Computed values

| Compound | Functional | Interfacial energy [J/m2] |
|---|---|---|
| interface between LaTe and AlN(000-1) | DFT-r2SCAN | 1.73 |
| interface between RhSn2 and CdS(0001) | DFT-r2SCAN | 0.82 |